Task: estimate the harmonic transition-state theory on r2SCAN+rVV10//rev-vdW-DF2 result for the reaction Ir(Me-amd)(CO)2* → Ir(Me-amd)(CO)* + CO* on Ir(111) precovered with 7.4 Si per nm² (1.61 nm² cell, Me-amd: N,N'-dimethylacetamidinate) (remark: the same calculation in rev-vdW-DF2 missed its lab check on clean surfaces' barriers; the surface itself rearranges; the barrier may be far too high, as the path may not begin at the reactant's lowest pose; may be too fast, as any rise to the separated fragments isn't counted).
Answer: log10 of the forward rate coefficient in s⁻¹ at 200 °C -6.8, log10 of the forward rate coefficient in s⁻¹ at 300 °C -3.2 and log10 of the forward rate coefficient in s⁻¹ at 400 °C -0.7

Q: What does harmonic transition-state theory on RPBE//rev-vdW-DF2 give for the reaction Ru(CO)4* → Ru(CO)3* + CO* on Ru(0001) precovered with 9.8 H per nm² (1.02 nm² cell) (remark: a ligand is bound by another atom than usual; it may split as it lands; may be too fast, as any rise to the separated fragments isn't counted)?
A: The log10 of the forward rate coefficient in s⁻¹ at 200 °C is 12.7, the log10 of the forward rate coefficient in s⁻¹ at 300 °C is 12.8 and the log10 of the forward rate coefficient in s⁻¹ at 400 °C is 12.9.

Task: estimate the harmonic transition-state theory on RPBE//rev-vdW-DF2 result for the reaction cyclo[CH2CH2CH2CH2CHCH]* → cyclo[CH2CH2CH2CHCHCH]* + H* on Si/Ti-terminated C54-TiSi2(131) (axes a < b < c).
Answer: log10 of the forward rate coefficient in s⁻¹ at 200 °C 7.7, log10 of the forward rate coefficient in s⁻¹ at 300 °C 8.7, log10 of the forward rate coefficient in s⁻¹ at 400 °C 9.4, log₁₀(k_−1/s⁻¹), reverse step, per site with θ = 1 for each reacting adsorbate, T = 300 °C 9.9 and common logarithm of the reaction probability per molecule striking the surface from the gas at 300 °C -9.3

Q: What does harmonic transition-state theory on RPBE//rev-vdW-DF2 give for the reaction Mo(CH2CHCH2)Cp(CO)* → Mo(CH2CHCH2)(CO)* + (Cp)* on Mo(111) (remark: an adsorbate's ring lies on the surface, and has nearly left its metal; DFT didn't follow the whole path)?
A: The log10 of the forward rate coefficient in s⁻¹ at 200 °C is 10.2, the log10 of the forward rate coefficient in s⁻¹ at 300 °C is 10.8 and the log10 of the forward rate coefficient in s⁻¹ at 400 °C is 11.3.

Q: What does harmonic transition-state theory on RPBE//rev-vdW-DF2 give for SiH₂Cl₂* → SiHCl₂* + H* over Si-terminated CoSi₂(111) in the presence of 3.4 acetylacetonate (acac) per nm² (1.49 nm² cell, acac: acetylacetonate) (remark: the surface itself rearranges; the layer rearranges into a lower form than its reference; an adsorbed state may be short-lived; the layer has a lower arrangement that the search missed; counts from the reactant's rearranged layer; the top may be too high, as its layer is in a higher form than the reactant's; the reactant is unbound in this method, so this means little)?
A: The log10 of the forward rate coefficient in s⁻¹ at 200 °C is -10.5, the log10 of the forward rate coefficient in s⁻¹ at 300 °C is -6.6 and the log10 of the forward rate coefficient in s⁻¹ at 400 °C is -3.8.

Task: estimate the harmonic transition-state theory on rev-vdW-DF2 result for the reaction N2* → 2 N* on Rh(100) (remark: this method missed its lab check on barriers).
Answer: log10 of the forward rate coefficient in s⁻¹ at 200 °C -1.2, log10 of the forward rate coefficient in s⁻¹ at 300 °C 1.3, log10 of the forward rate coefficient in s⁻¹ at 400 °C 3.0, log₁₀(k_−1/s⁻¹), reverse step, per site with θ = 1 for each reacting adsorbate, T = 300 °C -3.4 and common logarithm of the reaction probability per molecule striking the surface from the gas at 300 °C -9.1